Calculated properties

G0W0@r2SCAN gives GeSi7 in P-43m (start: r²SCAN) a least direct gap by G0W0 from r2SCAN of 1.12 eV and an excess of the least direct gap over the band gap by G0W0 from r2SCAN of 0.00 eV.